{"formula": "single zirconium atom on the (110) face of tungsten", "xc": "DFT-PBEsol", "remark": "the same calculation in r2SCAN+rVV10 missed its lab check on barriers", "hopping diffusion barrier in the easiest direction [eV]": 0.446}
{"formula": "single sodium atom on the (100) face of iridium", "xc": "RPBE", "remark": "the same calculation in r2SCAN+rVV10 missed its lab check on barriers", "hopping diffusion barrier in the easiest direction [eV]": 0.132}
{"formula": "single Co adatom on N-covered Pt(111) (θ_N = 0.25 ML)", "xc": "r2SCAN+rVV10", "remark": "not checked against measurements; a lower route may have been missed; the added element's arrangement is assumed", "hopping diffusion barrier in the easiest direction [eV]": 0.582}
{"formula": "adsorbed Ir monomer on fully F-capped Si(111) (one F per topmost Si)", "xc": "HSE06//r2SCAN+rVV10", "remark": "the same calculation in r2SCAN+rVV10 missed its lab check on barriers; it lies within the top layers, so is no ordinary adatom; the saddle lies beneath the surface; may depend on the cell and k-mesh; an idealized termination", "hopping diffusion barrier in the easiest direction [eV]": 0.594}
{"formula": "single Co atom adsorbed on Cu(100) with 1/4 of the top-layer Cu atoms replaced by Co", "xc": "DFT-PBEsol", "remark": "not checked against measurements; a lower route may have been missed; a lower site may have been missed; the added element's arrangement is assumed", "hopping diffusion barrier in the easiest direction [eV]": 1.340}
{"formula": "single Co adatom on Ru(1 ML, pseudomorphic)/Rh(111)", "xc": "DFT-PBEsol", "remark": "not checked against measurements; the added element's arrangement is assumed", "hopping diffusion barrier in the easiest direction [eV]": 0.295}